First-principles data

ZrO2 (No. 62) by r2SCAN => gap slope with pressure 13.3 meV/GPa, computed gap slope with log volume -2.24 eV, computed least direct gap slope with log volume -0.53 eV, hydrostatic bulk modulus 168 GPa [experiment: bulk modulus = 316 GPa (OII)]
CeH2CP2O6 (No. 12) by r²SCAN+U => computed band gap 1.71 eV
La2GaAl2 (C2/m) by r2SCAN => electrons per atom (filled shells, Ga 4p) 2.3, band centre from the Fermi level (filled shells, Ga 4p) -2.07 eV, electrons per atom (filled shells, Al 3p) 2.1, band centre from the Fermi level (filled shells, Al 3p) -1.85 eV
Sr3Zn4Sn4 (No. 71) by r2SCAN => states at the Fermi level per eV per atom of its element (Sr 4d) 0.39, states at the Fermi level per eV per atom of its element (Zn 3d) 0.009, states at the Fermi level per eV per atom of its element (Sn 5s) 0.025, states at the Fermi level per eV per atom of its element (Sn 5p) 0.34